DFT results

Formula, Space group, Functional, Calculated electronic band gap [eV], experimental value
Te1 Zn1, R3m, DFT (LDA), 1.33, Te1 Zn1 (F-43m): band gap 2.26 eV (298 K)